dissociation of surface-bound cyclo[CCHCHCHCH] into cyclo[CCCHCHCH]* and H* on CoSi2(111) terminated by Si
functional: RPBE//rev-vdW-DF2
barrier height from the adsorbed reactant to the transition state: 1.00 eV

Pca2_1 ZrO2:Sn with 3.12% Sn on the cation sublattice and 1.56% uncompensated O vacancies on the O sublattice, zero stress, single Zr31SnO63 SQS, homogeneous polarization switching via Pbcm, O ions crossing the cation planes
functional: r²SCAN+rVV10
cell volume per cation at the saddle point: 33.10 Å3
calculated band gap (at the transition state): 3.12 eV

Ru(cyclo[CCHCHCHCHCH])(chd) adsorbed on Ru(0001), chd: 1,3-cyclohexadiene
functional: RPBE//rev-vdW-DF2
remark: the same calculation in rev-vdW-DF2 missed its lab check
formation energy referenced to solid Ru and gas-phase CH4 and H2: 14.26 eV

amorphous Ga-Zn-O with Ga:Zn = 5:1, Zn atom (bonded to 5 O at 1.93 to 2.47 Å), pristine, quenched model 1
functional: r²SCAN with semicore states
remark: such values missed their lab check; a learned potential made the glass
zinc-67 quadrupolar coupling C_Q: 18.7 MHz

reaction cyclo[C(CF3)CHC(CF3)OSiO]* → SiOC(CF3)(CHC(CF3)(O))* on Rh(111)
functional: rev-vdW-DF2
remark: this method missed its lab check
barrier height from the adsorbed reactant to the transition state: 0.21 eV

zinc telluride (ZnTe), Re_Zn
functional: DD-RSH-CAM
remark: spin-orbit coupling matters here, and is left out; less sure for a partly filled d or f shell; a charge may not be stable
ε(+1/+2) − E_v: 0.15 eV
E_c − ε(+1/+2): 2.66 eV
ε(-1/0) − E_v: 2.33 eV
E_c − ε(-1/0): 0.48 eV
ε(-2/-1) − E_v: 2.40 eV
E_c − ε(-2/-1): 0.41 eV

SiCl3OC(CH3)(CHC(CH3)(O)) adsorbed on Si-terminated MnP-type RhSi(011) (axes b < a < c)
functional: RPBE//rev-vdW-DF2
remark: the same calculation in rev-vdW-DF2 missed its lab check; a lower, chelated state may have been missed
energy of adsorption (negative = exothermic): -0.37 eV
formation energy, gas references CH4, H2O, SiH4, HCl and H2: 3.68 eV

individual Mo ad-atom on Mo(110) whose topmost layer has one in four atoms replaced by Ru
functional: r²SCAN+rVV10
remark: the added element's arrangement is assumed
nearest Mo neighbor distance in the transition-state geometry of the most favorable hop: 2.26 angstrom
adatom height at the transition state of the easiest hop, relative to the clean surface's outermost atom: 1.77 angstrom
Bader charge at the saddle point of the lowest-barrier hop: 0.00 e
absolute Hirshfeld spin moment of the adatom at the saddle point of the easiest hop: 0.00 μ_B

aqueous cleavage of the Si-Ge bond of Si(OSiH3)2(GeH3)-GeH3 (a cluster model of SiGe under its native oxide) by HF, 3 additional explicit water molecules, 1 M etchant, associative mechanism
functional: r²SCAN-D4/SMD//B3LYP-D4
remark: this method missed its lab check
G_rel of the reactant complex (RC) at 25 °C, with the infinitely separated reactants set to zero: 28.3 kJ/mol
relative Gibbs free energy of TS1 (Si-F bond forming and 2 H transfers, 25 °C, separated reactants set to zero): 43.7 kJ/mol
relative free energy ΔG of the adduct IM1 at 25 °C (separated reactants taken as zero): 43.7 kJ/mol
Gibbs energy of the Si–Ge cleavage transition state (TS2) at 25 °C measured from the reactants at infinite separation: 59.7 kJ/mol
G(INT2) − G(separated reactants) at 25 °C (bond broken, new group on the center): 31.6 kJ/mol
Gibbs free energy of the product complex relative to the separated reactants at 25 °C: -74.7 kJ/mol

amorphous In-Ga-Zn-O (In:Ga:Zn = 1:1:2), Zn atom (neighbours O at 1.89, 1.98 and 1.98 Å; nearest metal Ga at 2.75 Å; 1.84 Å from the defect) at an O vacancy (charge +1; the missing O was bonded to 1 In, 1 Ga and 2 Zn; nearest metals Zn at 1.8 Å, Ga at 1.9 Å, In at 2.2 Å, Zn at 2.4 Å and In at 3.4 Å)
functional: HSE06 on r²SCAN geometries
remark: not checked against measurements; a learned potential made the glass; it may ionize in a larger cell; the isotropic part lacks core polarization; this form is never the stable one in HSE06
isotropic value of the ⁶⁷Zn hyperfine A tensor: 56.6 MHz
⁶⁷Zn hyperfine tensor eigenvalue closest to zero: 48.1 MHz
principal ⁶⁷Zn hyperfine coupling constant of intermediate magnitude: 52.1 MHz
⁶⁷Zn hyperfine principal value (largest in magnitude): 69.8 MHz

amorphous Ga-Zn oxide (Ga:Zn = 1:5), Zn atom (bonded to 4 O; 3.73 Å from the defect) at an O vacancy (charge +2; the missing O was bonded to 1 Ga and 3 Zn; nearest metals Zn at 2.3 Å, Zn at 2.4 Å, Ga at 2.7 Å, Zn at 2.7 Å and Zn at 3.2 Å)
functional: r2SCAN meta-GGA
remark: such values missed their lab check; a learned potential made the glass
zinc-67 quadrupolar coupling C_Q: 15.1 MHz
electric field gradient asymmetry parameter: 0.73

gas-phase reaction [W(NH2)5]2 → 2 W(NH2)5
functional: ωB97M(2)//PBE0-D3(BJ)
remark: not checked against measurements; a ground state's spin is unsure
ΔH_diss(298 K): 75.8 kJ/mol